Calculated properties

Crystal	Space group	System	Functional	Remark	Result
VSiC2	P63mc	-2.25% uniaxial strain along [1-100], other dimensions held	PBEsol	-	electronic density of states near the Fermi level (within about 0.2 eV) 0.487 states/eV per atom; strain energy E_s 6.986 meV atom⁻¹; applied uniaxial stress (σ > 0 for tension) -9.257 GPa
Al4PAs2Sb	Cm	-	PBE	without LO-TO splitting	highest phonon wavenumber at q = 0 (without LO–TO splitting) 402 1/cm
CsRbSn2Cl6	P4/mmm	-	PBE	-	ΔE_f -1.48 eV/atom
InSbOF5	C2/m	-	HSE06@PBE	-	computed band gap E_g 1.32 eV